First-principles data

## P-4m2 phase of InAlP2 with beryllium substituted for 6.25% of its indium atoms (6.8×10²⁰ dopants per cm³), ordered alloy, periodic array of neutral dopants, at the undoped r2SCAN lattice, no spin-orbit coupling
HSE06 on r2SCAN geometries results
remark: not checked against measurements
energy of the conduction valley at 0.21 of the way from Γ to Z relative to the band edge (undoped host): 0.135 eV
change on doping in the energy of the conduction valley at 0.21 of the way from Γ to Z relative to the band edge: -0.016 eV
energy of the conduction valley at R relative to the band edge (undoped host): 0.323 eV
change on doping in the energy of the conduction valley at R relative to the band edge: -0.022 eV